r²SCAN on rescaled PBEsol geometries run on Co (cobalt metal) in #194, (0001) cleavage through a layer of substitutional Nb on Co sites, 4.78 Nb per nm² or 1 per 4 primitive cells of the plane, neutral cell, cut between atomic planes 1.98 Å apart (remark: not checked against measurements) finished: change in rigid work of separation per Nb atom relative to the pure crystal = -0.09 eV, critical cleavage stress σc for rigid separation, estimated at the PBEsol peak-stress opening = 32.2 GPa, peak traction change Δσ_max/σ_max,0 relative to the pure crystal (estimated at the PBEsol peak opening) = -7.1 %